{"formula": "Mg2MnWO6", "sg": "R3, rhombohedral", "xc": "r2SCAN+U", "net moment [μB per atom]": 0.0}
{"formula": "BeMnF4", "sg": "I-4", "xc": "PBE", "net moment [μB per atom]": 0.0}